La2P2TeZn (space group P-6m2, hexagonal) was studied in DFT (PBE), where its density ρ equals 4.382 g cm⁻³, its average nearest-neighbor distance equals 2.640 Å, its cell length a equals 4.596 Å, its c lattice constant equals 11.04 Å and its mean bond length between the Zn site and its 2 nearest neighbours equals 2.214 Å. Al6Au4Rb (space group P-6m2, hexagonal) was studied in r2SCAN meta-GGA, where its density ρ equals 8.381 g cm⁻³, its average nearest-neighbor distance equals 2.708 Å, its cell length a equals 7.566 Å, its c lattice constant equals 4.137 Å and its average Al-site bond length (first coordination sphere) equals 2.835 Å. Within DFT (PBE), Li2O6TaV (space group R-3, rhombohedral) is found to have a density ρ of 5.618 g cm⁻³, an average nearest-neighbor distance of 1.919 Å, a cell length a of 5.076 Å, a c lattice constant of 13.58 Å and a mean bond length between the V site and its 6 nearest neighbours of 1.886 Å. Within DFT (PBEsol), NiTi2 (space group Fd-3m, cubic) (+2.4% [001] uniaxial strain) is found to have a density ρ of 5.901 g cm⁻³, an average nearest-neighbor distance of 2.504 Å, a distance from titanium to the closest atom in its first coordination shell of 2.441 Å, a longest Ti–X distance (X = first-shell neighbor) of 3.022 Å and an average lateral strain of -0.916 %. In2Al3NP4 (space group R3m) was studied in DFT (PBEsol), where its density ρ equals 3.689 g cm⁻³, its average nearest-neighbor distance equals 2.280 Å, its cell length a equals 3.838 Å, its c lattice constant equals 47.48 Å and its mean bond length between the P site and its 4 nearest neighbours equals 2.415 Å. Within DFT (PBEsol), Ag2BN2Na (space group I4/mmm, tetragonal) is found to have a density ρ of 5.489 g cm⁻³, an average nearest-neighbor distance of 1.935 Å, a cell length a of 3.996 Å, a c lattice constant of 10.52 Å and a mean bond length between the Na site and its 20 nearest neighbours of 3.138 Å. B2CErNi2 (space group I4/mmm, tetragonal) was studied in DFT (PBEsol), where its density ρ equals 8.422 g cm⁻³, its average nearest-neighbor distance equals 1.840 Å, its cell length a equals 3.489 Å, its c lattice constant equals 10.31 Å and its mean bond length between the Er site and its 4 nearest neighbours equals 2.467 Å. Measurements on B2CErNi2 (I4/mmm) find a = 3.5 Å (298 K). Ga2InNSb2 (space group P3m1, trigonal) was studied in DFT (PBEsol), where its density ρ equals 5.856 g cm⁻³, its average nearest-neighbor distance equals 2.383 Å, its cell length a equals 4.013 Å, its c lattice constant equals 10.40 Å and its mean bond length between the N site and its 4 nearest neighbours equals 2.291 Å.